DFT (r2SCAN) predicts that bcc W symmetric tilt Σ9 (114)/[11̄0] GB with Cl solute (substitutional at the most compressed W site, one solute per 0.85 nm²) (remark: this method missed its lab check; the solute relaxes over 1 Å off that site) has an E_seg vs. substitutional solute in bulk W (E_seg < 0: segregation favored) of -2.29 eV. DFT (r2SCAN) gives Cu-segregated W(001)/TiN(001) coincidence interface (1 solute per 0.80 nm², 8:9 surface unit cell match, twist angle 45°, TiN strain -0.2% and -0.2%) (remark: not checked against measurements; an idealized interface, with no sites tried inside the TiN) a lowest segregation energy, referenced to a substitutional site in bulk W (negative values favour segregation) of -2.46 eV.